First-principles data

compound  symmetry  theory  average unscreened plasma frequency [eV]
Sr4InGe3  Pmm2  r²SCAN, from the Fermi surface  2.28
K4AgPbBi2  Pma2  r²SCAN+rVV10, from the Fermi surface  2.01
β-AuSe  -  r²SCAN, from the Fermi surface  1.36
Sr3Ag2  R-3  r²SCAN+rVV10, from the Fermi surface  2.38
BaBi3  Pm-3m  r²SCAN, from the Fermi surface  6.28
W2Ga5  P4/mbm  r²SCAN+rVV10, from the Fermi surface  3.32
Lu7Ru2Te2  Imm2  r²SCAN+rVV10, from the Fermi surface  1.65
K3Pd2AuH7  P2/m  r²SCAN+rVV10, from the Fermi surface  3.06
Y4Pt3Si  Pmc21  r²SCAN, from the Fermi surface  2.16
Ag3O  P-31m  r²SCAN, from the Fermi surface  1.75
Y2MgZn2  Cmmm  PBE, from the Fermi surface  3.79
D022 TaAl3  -  r²SCAN, from the Fermi surface  1.78
K3Pd4Bi4  Pm  r²SCAN+rVV10, from the Fermi surface  2.17
SrPr4Pt5  Cmcm  r²SCAN+rVV10, from the Fermi surface  4.06
VFeP  Pnma  r²SCAN, from the Fermi surface  0.72
TiCo3  I4/mmm  r²SCAN, from the Fermi surface  4.67